First-principles data

When ScHf4Ti (Amm2, orthorhombic) (under biaxial strain of +2.4% in the (100) plane) is calculated with DFT-PBEsol, the atomic volume is 21.6 Å^3/atom.
We ran SCAN on TaAl (P63/mmc, hexagonal) and found that its atomic volume is 16.8 Å^3/atom.
We ran DFT-PBEsol on Cd3PbSe4 (R3m) (remark: without LO-TO splitting) and found that its highest-frequency Γ mode without LO–TO splitting is 191 cm^-1.
We ran DFT-r2SCAN on TiRhAl5 (P4/mmm) and found that its electronic DOS in a window of about ±0.2 eV centered on the Fermi energy is 0.352 states/eV per atom.
We ran DFT-PBEsol on Ba4Li3AgSb4 (Imm2, orthorhombic) (remark: doubtful) and found that its total (electronic + ionic) dielectric constant is 24.0.
We ran DFT-r2SCAN on Sc2SbS (R3m) and found that its computed energy band gap is 0.00 eV.
We ran PET-OMat-S (machine-learned potential) on BaGa4Ge3 (P4/mmm, tetragonal) and found that its wavenumber of the lowest-lying optical phonon at the Brillouin zone centre (negative if imaginary) is 35.66 cm^-1.
We ran optB88-vdW on Rb2SeI4 (I4/mmm, tetragonal) and found that its electron effective mass is 0.48 m_e.
When CoRh2Zn (Cmmm, orthorhombic) (in the IrRh2Zn lattice) is calculated with DFT-r2SCAN, the electronic DOS in a window of about ±0.2 eV centered on the Fermi energy is 0.954 states/eV per atom, the avg. Fermi velocity vF is 3.586 10⁵ m/s, the DOS spin polarization near EF is -50.50 % and the maximum spin magnetic moment on a single atom is 2.225 μ_B.
When WMo2 (P-1, triclinic) is calculated with DFT-HSE06, the atomic volume is 15.5 Å^3/atom.
We ran DFT-PBEsol on CaInFeF6 (P312, trigonal) (remark: doubtful) and found that its atomic volume is 17.1 Å^3/atom.
We ran DFT-r2SCAN on Zr5Zn (P-62m, hexagonal) and found that its incompressibility is 93 GPa.
When Sc3PdO (I4/mcm, tetragonal) is calculated with HISS, the computed energy band gap is 0.00 eV.
When Ag3SbS2Se2 (C2, monoclinic) is calculated with DFT-HSE06, the formation energy is -0.19 eV/atom.
When Fe2Pd3Ag (P4/mmm, tetragonal) is calculated with HSEsol, the electronic DOS in a window of about ±0.4 eV centered on the Fermi energy is 0.378 states/eV per atom, the DOS spin polarization near EF is -48.37 % and the maximum spin magnetic moment on a single atom is 3.547 μ_B.
When RhAuAg4 (Pmmm, orthorhombic) is calculated with optB86b-vdW, the magnetization M is 0.07 μ_B/atom.
We ran SCAN on Co2NiZnN (P4/mmm, tetragonal) (remark: doubtful: the cells may be in different spin or electronic states, so their differences needn't come from the stated change) and found that its magnetization M is 0.59 μ_B/atom.
We ran DFT (LDA) on Ca2Zn3SSe4 (R3m) and found that its formation energy is -1.06 eV/atom.
Experiment gives unstrained BP (F-43m) a band gap of 2.1 eV (indirect). When wurtzite BP (P63mc, hexagonal) (under biaxial strain of -1% in the (0001) plane) is calculated with DFT-HSE06, the computed energy band gap is 1.65 eV.
We ran AM05 on Ir2PtNi (I-4m2) (+0.75% biaxial strain in the (001) plane) and found that its electronic DOS in a window of about ±0.2 eV centered on the Fermi energy is 1.171 states/eV per atom, its avg. Fermi velocity vF is 3.380 10⁵ m/s, its energy difference ΔE with respect to the unstrained lattice is 2.256 meV atom⁻¹ and its average in-plane normal stress (+ tensile, − compressive) is 3.678 GPa.
We ran DFT-HSE06 on Mg2CdTi3Ru3Ir3 (Imm2) and found that its electronic DOS in a window of about ±0.4 eV centered on the Fermi energy is 0.490 states/eV per atom and its alloy formation enthalpy from the F-43m parent compounds MgTiRuIr and CdTiRuIr is -2.310 meV atom⁻¹.
When W2MoGeC4 (P3m1) (-0.5% biaxial strain in the (11-20) plane) is calculated with DFT-r2SCAN, the electronic DOS in a window of about ±0.2 eV centered on the Fermi energy is 0.491 states/eV per atom, the energy difference ΔE with respect to the unstrained lattice is 0.662 meV atom⁻¹ and the average in-plane normal stress (+ tensile, − compressive) is -1.737 GPa.
When Zr2NbPd (P4/mmm, tetragonal) is calculated with SCAN, the formation energy is -0.39 eV/atom.
We ran DFT-PBEsol on Ca2ZnO3 (C2/m, monoclinic) and found that its formation energy is -2.43 eV/atom.